Calculated properties

When the gas-phase reaction PCl4 → PCl3 + Cl is calculated with PBE0-D3(BJ), the P-Cl distance to the leaving ligand in the reactant is 2.145 Å, the total Wiberg-Mayer bond order to the leaving ligand is 0.75, the relaxed force constant of the bond that breaks is 122 N/m, the Bader charge on the leaving ligand in the reactant is -0.42 e and the electronic dissociation energy to unrelaxed fragments is 124 kJ/mol.